Computed values

* trigonal ReAuO₄ (space group P3₁21): HSE computed direct band gap 3.79 eV
* cubic NbBa₂TlO₆ (space group Fm3̄m): r²SCAN E_form -2.6 eV per atom
* trigonal Mo₂BiCsO₈ (space group P3̄m1): r2SCAN, of the electrons alone, at long wavelengths refractive index 1.800, birefringence Δn 0.135
* cubic InRhNb₆ (space group Pm3̄): r²SCAN net spin moment 0.0 μB/atom
* tetragonal Ta₃Mg₂RbO₁₀ (space group P4/mmm): a calculation of effective masses (r2SCAN on HSE06's structure, without spin-orbit coupling) vertical energy spacing from the valence band edge to the next band below 0.18 eV, minimum CB to CB+1 separation ΔE_min around the CBM 0.00 eV, smallest energy separation to the next band among states near the valence band maximum 0.08 eV
* tetragonal Au₂RbSi₂ (space group I4/mmm): GGA-PBEsol net spin moment 0.0 μB/atom
* monoclinic RhAs₂ (space group P2₁/c): r²SCAN static dielectric constant 32
* tetragonal CoCu₂Sr₂O₂Se₂ (space group I4/mmm): r²SCAN mass per unit volume 6.07 g/cm³, E_hull (compound itself excluded from the hull) 37 meV/atom, cohesive energy 4.50 eV per atom